DFT results

formula; space group; system; theory; remark; result
Cl/IrAl(110) (Al/Ir termination, I precoverage 3.9 nm⁻²); -; slab area 1.02 × 10⁻¹⁴ cm² per cell; optB88-vdW//rev-vdW-DF2; the same calculation in rev-vdW-DF2 missed its lab check on clean surfaces; "ΔE_ads (negative for stable adsorption) -2.98 eV; adsorption energy penalty vs. the clean surface (positive = weaker binding) 0.28 eV"
(0001)-oriented ruthenium with 15.9 × 10¹⁴ chlorine atoms/cm² added to its bare surface; -; recoil ejection of Cl from the surface, 3.496 eV primary knock-on atom Cl in the topmost position, 1 Cl–Ru bond to the slab, directed along the normal toward vacuum, 0.76 nm² cell, 0 K, one simulation; r2SCAN molecular dynamics; -; spin moment inside the atomic spheres of the chlorine at 174.78 fs 0.61 Bohr magnetons
A-type lanthana; -; Al_La–V_O pair, charge +1, spin 1/2, on the O site with 6 La at a mean 2.73 Å, about Cs symmetry, nucleus: La with 7 O at 2.32 to 2.73 Å, 7.43 Å from the atom with the most spin, mean of 2 alike; DD-PBE0 on HSE06 geometries; -; spin density integrated over the atom's Voronoi cell 0.001 electrons
glassy Nb2O5; -; reaction Nb-O + HF → Nb-F + H-O of one molecule with one Nb-O bond, minimum encountered when sampling such bonds; r2SCAN+rVV10; "this method missed its lab check on reaction energies; a learned potential made the glass; the search is unsure in glasses with a metal; the attacked bond doesn't fully break"; overall reaction energy from the free gas molecule and guest-free glass to the product (negative if downhill) -1.71 eV
the transition state of the gas-phase protolysis Rh(cod)Cp + HBr → Rh(cod)Br + CpH; -; "singlet path; cod: 1,5-cyclooctadiene"; ωB97X-D3(BJ); -; "imaginary frequency magnitude 456 cm^-1; net Hirshfeld charge on the first reactant moiety 0.47 e"
bare β-Si3N4(10-10); -; "surface N atom (bonded to 3 Si; 2.0 Å below the adsorbate-free surface's top heavy atom) beside reacted BCl3 (split into BCl2 (on N) and Cl (on Si)), coverage 0.76 per nm²"; r2SCAN+rVV10; other products may be lower; "min. N-Si bond distance 1.74 Å; max. N-Si bond distance 1.77 Å"
In-Ga-Zn oxide (amorphous, 1:4:1 metal atomic ratio); -; Zn atom (bonded to 4 O at 1.92 to 2.04 Å), defect-free, melt-quenched sample 6; r2SCAN; "such values missed their lab check; a learned potential made the glass"; "QCC C_Q for Zn-67 -21.9 MHz; quadrupole asymmetry parameter η 0.78"
intact Si-O bond near the interface of amorphous SiO2 on (-201) β-Ga2O3; -; 1.7 Å into the amorphous SiO2 from interface 1, total charge 0, reaction: Si-O + H2 → Si-H + H-O; r2SCAN+rVV10; "one path at one site in one model; the bonds that change differ from those named; an end point may not be fully relaxed; the reactants have a lower arrangement; not checked against measurements"; initial-state energy relative to the isolated neutral site and gas-phase H2 0.54 eV
amorphous In-Ga oxide (In:Ga = 1:1); -; O atom (bonded to 1 In and 2 Ga at 1.83 to 2.20 Å), defect-free, quenched sample 5; r2SCAN; "such values missed their lab check; a learned potential made the glass"; "¹⁷O quadrupole coupling C_Q (eQV_zz/h) 4.88 MHz; quadrupole asymmetry parameter η 0.40"
gas-phase reaction of Co(CH2CHCH2)(CO)2 with SiH2Cl2 giving the oxidative-addition product Co(CH2CHCH2)(SiH2Cl)Cl(CO)2; -; -; ωB97M-V//ωB97X-D3(BJ); "this method missed its lab check on transition metals' reaction enthalpies; a species has a lower, rearranged form; the path may end in a higher isomer of the product"; "molar reaction enthalpy ΔrH at T = 298 K 5.0 kJ mol⁻¹; Gibbs free energy of reaction at 100 °C and 1 bar 73.6 kJ mol⁻¹; Gibbs free energy of reaction at 200 °C and 1 bar 92.2 kJ mol⁻¹; Gibbs free energy of reaction at 300 °C and 1 bar 110.7 kJ mol⁻¹; Gibbs free energy of reaction at 400 °C and 1 bar 129.1 kJ mol⁻¹"
hexagonal zirconium diboride; P6/mmm; bound O–vacancy pair, with the vacancy on the B site,, O neighboring 1 B, incl. B vacancy formation, μ_O from O2(g), μ_B from pure B; r2SCAN+rVV10 on rescaled r2SCAN geometries; not checked against measurements; "solution energy without ZPE correction 1.34 eV; impurity solution energy after r2SCAN zero-point correction 1.39 eV"
near-surface F out-diffusion in Mo(111); -; 1.9 fluorine atoms per square nanometer, reaching the best surface site from the best buried site no deeper than 2.15 Å; r2SCAN+rVV10 + harmonic transition-state theory on rescaled rev-vdW-DF2 geometries and vibrations; not checked against measurements; "log10 of the rate coefficient in 1/s at 200 °C 2.8; log10 of the rate coefficient in 1/s at 300 °C 4.5; log10 of the rate coefficient in 1/s at 400 °C 5.7"